gaseous PbO, name: lead monoxide
functional: G0W0@ωB97X-D3(BJ)//ωB97X-D3(BJ)
binding energy of the occupied level numbered 1 from the HOMO, degenerate sets counted once: 9.5 eV

amorphous Ga-Zn oxide (Ga:Zn = 1:1), O atom (neighbours Ga at 1.89 Å (which has 4 O), Ga at 1.89 Å (4 O), Zn at 2.09 Å (5 O), Zn at 2.16 Å (4 O)), defect-free, quenched sample 5, 1 eV broadening, energy scale calibrated to ZnO's measured peak
functional: r2SCAN with half a core hole
remark: such values missed their lab check; a learned potential made the glass
onset energy of the oxygen K-edge NEXAFS spectrum at the 0.25 Mb level: 533.16 eV
E_centroid (O K-edge XAS, 528–548 eV): 538.96 eV
location of the 1st of 2 maxima in the O K-edge absorption cross-section: 535.8 eV
energy of the 2nd of 2 peaks in the O K-edge XANES: 543.9 eV

AlN, Hf-H pair (Hf_{Al}–H_{i}), charge -1, C1 symmetry, local vibrational mode: the 3rd highest of 3
functional: RPBE at r2SCAN's lattice
harmonic vibrational wavenumber: 1256 cm^-1

4H-SiC, Cl at the C position paired with vanadium at the Si position, 4H polytype, charge +3, spin 1/2, on the quasi-cubic site of C and the quasi-cubic site of Si, about Cs symmetry, nucleus: C with 4 Si at 1.85 to 1.89 Å, 3.96 Å from the atom with the most spin, mean of 2 alike
functional: HSE
¹³C Fermi contact term a: 7.13 MHz
dipolar ¹³C hyperfine coupling constant T (A∥ = a_iso + 2T): 1.08 MHz
Voronoi atomic spin population ρ: 0.009 electrons
integrated s spin density inside the atomic PAW sphere: 0.001 electrons
p-orbital spin population in the atom's PAW sphere: 0.004 electrons

amorphous In-Ga oxide (In:Ga = 2:1), Ga atom (neighbours O at 1.88, 1.89, 1.90 and 2.00 Å; H at 1.77 Å; nearest metal In at 2.96 Å; 1.77 Å from the defect) at interstitial H (charge -1; as H on metal; nearest metals Ga at 1.8 Å, In at 1.9 Å, Ga at 2.5 Å, Ga at 2.9 Å and Ga at 3.1 Å)
functional: r2SCAN ΔSCF
remark: not checked against measurements; a learned potential made the glass; usually not the lowest form at this charge; without the cell's charged background, about 0.2 eV higher per unit of positive charge
ΔBE(Ga 2p) relative to the Ga mean in the defect-free film: -0.27 eV

surface-fluorinated monoclinic HfO2(001) bearing 7.6 bridging fluorine atoms per square nanometer, surface O atom (bonded to 2 Hf, and to O of the adsorbate; level with the adsorbate-free surface's top heavy atom) beside adsorbed atomic O, at a coverage of 0.95/nm²
functional: r2SCAN+rVV10
remark: one of several forms of this termination; the surface is metastable, as it has a lower form
shortest O–Hf bond: 2.03 angstrom
longest O–Hf bond length: 2.25 angstrom
O–O_ads bond length: 1.49 angstrom

gas-phase insertion Mo((CH3)3CN)2Cl2 + SiF2 → Mo((CH3)3CN)2(SiClF2)Cl
functional: ωB97X-D3(BJ)
product Mo-Cl distance for the bond that was broken: 3.73 angstrom
Mayer bond order (MBO) of the cleaved Mo–Cl bond in the product: 0.06
r_Mo–Si (new bond, product geometry): 2.47 angstrom
MBO of the newly formed Mo–Si bond in the product: 0.91
r_Si–Cl (new bond, product geometry): 2.05 angstrom
MBO of the newly formed Si–Cl bond in the product: 1.16

Si dangling bond (backed by one Ge, one O and one Si) with Sb in place of the Si near the interface of SiO2 on Si0.5Ge0.5(001) strained to Si, 0.7 Å from interface 2 on the Si0.5Ge0.5 side
functional: r²SCAN
remark: one site in one model; shallow levels aren't counted
thermodynamically stable charge state for all Fermi levels in the Si0.5Ge0.5 gap: 0.00 e